DFT results

| Crystal | Space group | Case | Functional | Result |
|---|---|---|---|---|
| GaIn₅N₆ | No. 157 | - | r2SCAN meta-GGA | lowest zone-centre optic mode frequency (negative when imaginary) 92.81 cm-1; mean κ_lat (T = 300 K) 61.09 W m-1 K-1; in-plane (⊥ c) lattice thermal conductivity at 300 K 57.95 W m-1 K-1; c-axis phonon thermal conductivity κph at T = 300 K 67.36 W m-1 K-1; average κL at 300 K (isotopically pure) 61.89 W m-1 K-1 |
| Pt₂TiSe₄Te₂ | No. 164 | -2% [112̄0] uniaxial strain | r2SCAN+D3(BJ) | lowest zone-centre optic mode frequency (negative when imaginary) 25.83 cm-1 |